Computed values

| formula | system | theory | remark | ¹⁷O NMR quadrupolar coupling parameter C_Q [MHz] |
|---|---|---|---|---|
| amorphous InGaZnO4 of low density (4.75 g/cm³) | O atom (bonded to 2 In, 1 Ga and 1 Zn; 3.20 Å from the defect) at an O vacancy (charge 0; the missing O was bonded to 2 In and 1 Ga; nearest metals Ga at 1.6 Å, In at 1.8 Å, In at 2.4 Å, Ga at 3.4 Å and In at 3.6 Å) | LAK on r2SCAN geometries | such values missed their lab check; a learned potential made the glass | -2.73 |